Computed values

When RbSrVO4 (Cmcm, No. 63) is calculated with r²SCAN, the static dielectric constant κ is 10.
We ran r2SCAN+rVV10 on SnP2O7 (R-3, No. 148) and found that its static dielectric constant κ is 6.
When LiTbW2O8 (P2, No. 3) is calculated with r²SCAN, the static dielectric constant κ is 26.
When Ba2TiO4 (Cmcm, No. 63) is calculated with r²SCAN, the static dielectric constant κ is 44.
When NaCu2NbS4 (P-42m, No. 111) is calculated with r2SCAN+rVV10, the static dielectric constant κ is 6.
When P2O3 (Fdd2, No. 43) is calculated with HSE, the static dielectric constant κ is 4. Experimentally, P2O3 (P21/m) has a static permittivity of 3.2 (295 K, solid at melting point, slightly impure sample).
When Sb2S3 (P21/m, No. 11) is calculated with GGA-PBEsol, the static dielectric constant κ is 72. Experiment gives Sb2S3 (stibnite, Pnma) a static permittivity of 180 (along c, 298 K, at 1 kHz).
When KTeO3 (Fm-3m, No. 225) is calculated with r²SCAN, the static dielectric constant κ is 109.
We ran HSE on monoclinic KClO3 and found that its static dielectric constant κ is 5. In experiments on it, the static permittivity is 5.1 (298 K, at 2 MHz).
We ran HSE on CaBiO2Br (Cmcm) and found that its static dielectric constant κ is 19.
We ran r²SCAN on half-Heusler HfIrSb (F-43m, No. 216) and found that its static dielectric constant κ is 20.
When Ba2GeSe4 (P21/m, No. 11) is calculated with r2SCAN+rVV10, the static dielectric constant κ is 15.